DFT results

monoclinic ZrO2 (space group P2_1/c, No. 14), (V_O + V_O) complex, charge 0, on the O site with 4 Zr at 2.15 to 2.27 Å, atom: O with 4 Zr at 2.13 to 2.34 Å, 2.5 Å from the defect / PBEsol ΔSCF on r2SCAN geometries (remark: such values missed their lab check) / O 1s core-level shift relative to the same site in the perfect crystal: 0.08 eV / O 1s core-level binding energy shift relative to the average over O sites in the perfect crystal: 0.30 eV
HBr adsorbed at the hydroxylated (001) surface of anatase TiO2, with a terminal OH density of 4.7 nm⁻², molecularly adsorbed at 0.78 per nm² / HSE06-D3//r2SCAN+rVV10 (remark: not checked against measurements; the real surface's reconstruction is left out; at best metastable, as a reacted form is lower in r2SCAN+rVV10) / adsorption energy (negative if bound): -0.46 eV
pyridine adsorbed on GaN(0001), with OH on three in four of the top Ga atoms and H2O on the rest, molecularly adsorbed at 0.95 per nm² / rev-vdW-DF2//r2SCAN+rVV10 (remark: not checked against measurements; the slab has an unscreened polarization field; the surface is metastable, as it has a lower form) / adsorption energy (negative if bound): -0.70 eV
reaction Sc(cyclo[C(CH2)CHCHCHCH])* → Sc* + cyclo[C(CH2)CHCHCHCH]* on Al/Sc-terminated Al3Sc(111) precovered with 12.1 N per nm², A = 1.16 nm² / RPBE//rev-vdW-DF2 (remark: the surface itself rearranges; the layer rearranges into a lower form than its reference; the layer has a lower arrangement that the search missed; counts from the reactant's rearranged layer; the top may be too high, as its layer is in a higher form than the reactant's; may include a further rebuilding of the surface) / activation energy from the adsorbed reactant: 2.91 eV
an isolated pair of neutral Xe and Tl atoms, lowest electronic state found / scalar-relativistic r2SCAN / highest occupied molecular orbital (HOMO) energy at r = 0.4 Å: -4.12 eV / highest occupied molecular orbital (HOMO) energy at r = 0.45 Å: -4.50 eV / highest occupied molecular orbital (HOMO) energy at r = 0.5 Å: -4.28 eV / highest occupied molecular orbital (HOMO) energy at r = 0.6 Å: -4.24 eV / highest occupied molecular orbital (HOMO) energy at r = 0.7 Å: -2.47 eV / highest occupied molecular orbital (HOMO) energy at r = 0.8 Å: -3.32 eV
nitrided SiO2 film on the Si(001) substrate, Si atom (bonded to 3 O at 1.61 to 1.63 Å and 1 Se at 2.22 Å; bonded to the added Se; 1.7 Å into the amorphous SiO2 from the interface) at an N dangling bond (backed by two Si) with Se in place of the N (charge 0; 2.1 Å into the amorphous SiO2 from the interface) in a stack / PBEsol ΔSCF on HSE06 geometries (remark: atoms' shifts narrowly missed their lab check; one small model of the interface; the frozen core made Si's shifts 12% too large in test molecules; includes this model's interface dipole) / Si 2p binding energy shift with respect to the average in the interior of defect-free silicon: 3.06 eV / Si 2p initial-state shift with respect to the average binding energy in the interior of the silicon without the defect: 1.57 eV / ΔBE(Si 2p), final-state term, w.r.t. mean line inside defect-free Si: 1.49 eV
hexagonal La2O3 (space group P-3m1), vacancy of O, charge +1, spin 1/2, on the O site with 6 La at a mean 2.73 Å, about D3d symmetry, nucleus: La with 7 O at 2.35 to 2.75 Å, 3.82 Å from the atom with the most spin, mean of 6 alike / PBEsol on HSE06 geometries (remark: the isotropic part lacks core polarization) / isotropic HFCC for lanthanum-139: 12.6 MHz / anisotropic ¹³⁹La hyperfine coupling constant b (A∥ = a + 2b): 0.16 MHz
bare (0001) surface of α-Al2O3, N atom (bonded to 2 H and N, and to Al of the surface) of intact adsorbed N2H4, 0.73 nm⁻² coverage / r2SCAN ΔSCF on r2SCAN+rVV10 geometries / N 1s XPS binding energy referred to the vacuum level of the surface before adsorption and calibrated to a single measured peak: 407.19 eV
reaction FeI2(CO)(g) → FeI2(g) + CO(g) / PBE0-D3(BJ)//ωB97X-D3(BJ) (remark: not checked against measurements) / bond strength (BDE, 0 K): 0.65 eV
diamond (C), H_C defect, charge state +1, off-center H, free-carrier scattering neglected, defect concentration 1×10²⁰ cm⁻³, 300 K, RTA / HSE06 (partly with r2SCAN force constants) + T-matrix and Boltzmann transport (remark: the same calculation in r2SCAN missed its lab check on dopants that give free carriers; from a small supercell, whose images affect the defect strongly) / phonon frequency at 50% thermal conductivity accumulation: 5.5 THz / phonon mean-free-path threshold below which 50% of heat conduction occurs: 1800 nm
Gd/Ti co-doped Hf0.5Zr0.5O2 (6.25/3.12 cat.%, antipolar o-phase, Pbca) with 1.56% of its O sites vacant for charge balance, fully relaxed, single Zr15Hf14Gd2TiO63 SQS / HSE06 on r2SCAN+rVV10 geometries (remark: not checked against measurements) / energy referenced to the polar Pca21 structure: -3.8 meV per formula unit
dissociative electron attachment to gas-phase AlH2(SiH3) yielding H⁻ and AlH(SiH3) / CCSD(T)//ωB97X-D3(BJ) (remark: not checked against measurements) / minimum energy thermochemically required for the reaction at 0 K: 2.79 eV
a-HfO2 with an OH site density of 6.7 sites/nm², reaction O-H* + Ru(tmm)(CO)3 → O-Ru(CO)3(tmm·H)* (Ru(tmm)(CO)3 = tricarbonyl(trimethylenemethane)ruthenium) at a full inhibitor layer of trimethoxy(propyl)silane (bound by Si(nPr)(OMe)3 + H* → SiC5H13O2* + CH4O; 2.5 per nm²), supercell area of 1.19 nm² / rev-vdW-DF2//r2SCAN+rVV10 (remark: not checked against measurements; from a constrained structure, not a true saddle; one patch of a glass that a learned potential made) / ΔE_TS (vs. separated reactants): 3.30 eV / activation barrier from the adsorbed state: 3.74 eV / shift of the transition-state energy by the inhibitor, inhibited less uninhibited surface, each at its best site: 2.77 eV
YAl3N4 (space group Cm), interstitial H, an ordered alloy, in the growth that favours it most, with chemical potentials relative to the elements of -0.71 eV for H / r2SCAN with HSE06 band edges (remark: a lower state may be missing; not checked against measurements) / defect formation energy of the +1 charge state for E_F at the valence band edge: -1.74 eV / defect formation energy of the -1 charge state for E_F at the valence band edge: 4.21 eV / formation energy ΔE_f with the Fermi level at the center of the bandgap: 0.11 eV
beta-Ga2O3 (space group C2/m), N on O's site next to N on O's site, charge 0, at a 3-fold site of O, C2h symmetry, atom: one of the defect's two N, with 1 N and 3 Ga as neighbours / r2SCAN / single-atom spring constant k_max along the stiffest direction with all other atoms clamped: 23.0 eV/Å² / intermediate principal value of the onsite force-constant tensor Φ_ii (all other atoms clamped): 22.8 eV/Å² / on-site force constant along the softest direction (all other atoms fixed): 20.1 eV/Å²
O_i point defect near the interface of a-HfO2 on a-In3GaZn2O8, 1.8 Å into the amorphous In3GaZn2O8 from interface 1, bonded to 1 Hf + 1 O at charge +2, bonded to 1 Hf + 2 Zn at charge -2 / r2SCAN (remark: one site in one model; the glass itself may hold the carrier; its depth differs with its charge; the same calculation in HSE06 missed its lab check) / ε(0/-2) − E_VBM, a-In3GaZn2O8: 0.65 eV
pristine rhodium (111) substrate, F atom (in F5Mo; bonded to Mo) of the adsorbed product of the step MoF6 → MoF5* + F*, 1.01 nm⁻² coverage / r2SCAN on r2SCAN+rVV10 geometries (remark: the product may have lower forms) / ground-state partial charge on F from Bader analysis: -0.55 e / final-state Bader charge of F, including the core-hole charge: 0.03 e / core-hole-induced increase in the adsorbate's Bader electron count (overestimates CT): 0.82
InGaZnO4 (amorphous, 6.9 surface OH per nm²), C atom (in CH4AlO; bonded to 3 H and Al) of the adsorbed product of the step O-AlMe2* + H2O → O-AlMe(OH)* + CH4 (earlier: AlMe3 monomer binds at O-H and loses Me as CH4), 0.86 nm⁻² coverage / PBEsol ΔSCF on r2SCAN+rVV10 geometries (remark: not checked against measurements; one small patch, and a learned potential made the glass; the surface is metastable, as it has a lower form; the product may have lower forms) / chemical shift of the carbon 1s binding energy relative to carbon bound to 3 H and Al in vapour-phase trimethylaluminium: -1.64 eV
gas-phase dissociative electron attachment e⁻ + SH(OEt) → S(OEt) + H⁻ / r2SCAN-D4//ωB97X-D3(BJ) (remark: not checked against measurements) / minimum energy thermochemically required for the reaction at 0 K: 2.46 eV
alpha-quartz GeO2 (space group P3121), Mg on Ge's site / HSE06 / ZPL (e⁻ capture at q = -1): 2.98 eV / relaxation energy for electron capture in charge state -1: 1.24 eV / mean energy of the phonons coupled to electron capture by a center of charge -1: 68 meV / lower-bound Huang-Rhys factor for capture of an electron by the defect with charge -1: 18.1 / classical electron capture barrier for charge state -1: 0.61 eV / PL peak position for radiative electron capture by the -1 charge state: 1.74 eV
amorphous In-Ga-Zn oxide (In:Ga:Zn = 3:1:2), Ga atom (bonded to 4 O; 2.88 Å from the defect) at an O vacancy holding two H (charge 0; as two H on metals; the missing O was bonded to 2 In and 1 Ga; nearest metals Ga at 1.8 Å, In at 2.1 Å, In at 2.4 Å, Ga at 3.4 Å and Zn at 3.5 Å) / LAK on r2SCAN geometries (remark: such values missed their lab check; a learned potential made the glass) / C_Q(⁷¹Ga): 12.8 MHz
amorphous SiO2 with 4.1 OH per nm², O atom (in a molecule with no bond to the surface; bonded to H and O; donating an H bond to O; one of 2 alike) of intact adsorbed H2O2, coverage 0.69 per nm² / r2SCAN+rVV10 (remark: one small patch, and a learned potential made the glass; the surface is metastable, as it has a lower form) / internuclear distance of the oxygen-hydrogen bond: 0.97 angstrom / O–O bond length: 1.45 angstrom / H···acceptor distance of the hydrogen bond donated to O: 2.28 angstrom / height along the surface normal, measured from the adsorbate-free slab's topmost heavy atom: -0.7 angstrom
reaction SiCl* → Cl* + Si* on Si-terminated TiSi(210) (axes b < c < a) / harmonic transition-state theory on r2SCAN+rVV10//rev-vdW-DF2 (remark: the same calculation in rev-vdW-DF2 missed its lab check on barriers) / log10(k_f/s⁻¹) at 200 °C: 11.2 / log10(k_f/s⁻¹) at 300 °C: 11.5 / log10(k_f/s⁻¹) at 400 °C: 11.7 / log10(k_rev/s⁻¹) at 300 °C, per site at unit coverages: 8.0
amorphous SiO2 layer on beta-Ga2O3(010), model's 2 O atoms bonded to two Ga in the β-Ga2O3 in a stack / PBEsol on HSE06 geometries (remark: atoms' shifts narrowly missed their lab check; one small model of the interface) / mean initial-state O 1s binding-energy shift (relative to the mean line inside the β-Ga2O3): -1.42 eV / lowest initial-state O 1s binding-energy shift (relative to the mean line inside the β-Ga2O3): -1.53 eV / highest initial-state O 1s binding-energy shift (relative to the mean line inside the β-Ga2O3): -1.31 eV